With GGA-PBEsol, we obtain for Sn2BaGe2 [I4/mmm] (remark: without LO-TO splitting) an ω_max(Γ) of 143 cm^-1.

With SevenNet-0 (machine-learned potential), we obtain for Al2PtBa [R3m] (remark: without LO-TO splitting) an ω_max(Γ) of 366 cm^-1.

With PET-MAD-S 1.6 (machine-learned potential), we obtain for Sr4PbS5 [I4/mmm] (remark: without LO-TO splitting) an ω_max(Γ) of 264 cm^-1.

With GGA-PBEsol, we obtain for Bi3SeS3 [P21/m] (remark: without LO-TO splitting) an ω_max(Γ) of 268 cm^-1.

With PET-OMAD-S (machine-learned potential), we obtain for InSc2Se [P63/mmc] (remark: without LO-TO splitting) an ω_max(Γ) of 278 cm^-1.

With GGA-PBEsol, we obtain for Au6Ba2Ge3 [P-62m] (remark: without LO-TO splitting) an ω_max(Γ) of 194 cm^-1.

With PET-OMat-S (machine-learned potential), we obtain for Ag2CdSiS3Te [Cm] (remark: without LO-TO splitting) an ω_max(Γ) of 472 cm^-1.

Calculations on Zn4Cu4Ca [I4/m] with PET-MAD-S 1.6 (machine-learned potential) (remark: without LO-TO splitting) yield an ω_max(Γ) of 281 cm^-1.

Calculations on AlCuMg2 [P63/mmc] with PET-OMat-S (machine-learned potential) (remark: without LO-TO splitting) yield an ω_max(Γ) of 312 cm^-1.

Calculations on Ni3PdPtFe5 [P4mm] with GGA-PBEsol (remark: without LO-TO splitting) yield an ω_max(Γ) of 291 cm^-1.

With PET-OMat-S (machine-learned potential), we obtain for AlCo8 [I4/mmm] (remark: without LO-TO splitting) an ω_max(Γ) of 313 cm^-1.

Calculations on LaBa3O4 [I4/mmm] with GGA-PBEsol (remark: without LO-TO splitting) yield an ω_max(Γ) of 326 cm^-1.

With GGA-PBEsol, we obtain for Al2BPAs2 [P3m1] (remark: without LO-TO splitting) an ω_max(Γ) of 645 cm^-1.

Calculations on ZnPtCe [Pnma] with PET-OMat-S (machine-learned potential) (remark: without LO-TO splitting) yield an ω_max(Γ) of 173 cm^-1.

With SevenNet-0 (machine-learned potential), we obtain for TiCuGe [I4/mmm] (remark: without LO-TO splitting) an ω_max(Γ) of 234 cm^-1.

Calculations on VTi2Se6 [C2/m] with rVV10 (remark: without LO-TO splitting) yield an ω_max(Γ) of 279 cm^-1.

With rVV10, we obtain for Pt2SnS2Se4 [C2/m] (remark: without LO-TO splitting) an ω_max(Γ) of 274 cm^-1.

With MACE-MPA-0 (machine-learned potential), we obtain for RuLaSbO6 [P312] (remark: without LO-TO splitting) an ω_max(Γ) of 627 cm^-1.

Calculations on MgZrSe2 [P63/mmc] with GGA-PBEsol (remark: without LO-TO splitting) yield an ω_max(Γ) of 338 cm^-1.

With PET-OMat-S (machine-learned potential), we obtain for Hf5ZrRu6 [Cmmm] (remark: without LO-TO splitting) an ω_max(Γ) of 226 cm^-1.

Calculations on Zn4AuPd3 [P4/mmm] with PET-OMat-S (machine-learned potential) (remark: without LO-TO splitting) yield an ω_max(Γ) of 196 cm^-1.

Calculations on SnGe2Te6 [C2/c] with PET-OMat-S (machine-learned potential) (remark: without LO-TO splitting) yield an ω_max(Γ) of 206 cm^-1.

Calculations on In4Pd [P4/nbm] with MACE-MPA-0 (machine-learned potential) (remark: without LO-TO splitting) yield an ω_max(Γ) of 140 cm^-1.

Calculations on HfTe5 (hafnium pentatelluride) [Cm] with rVV10 (remark: without LO-TO splitting) yield an ω_max(Γ) of 169 cm^-1.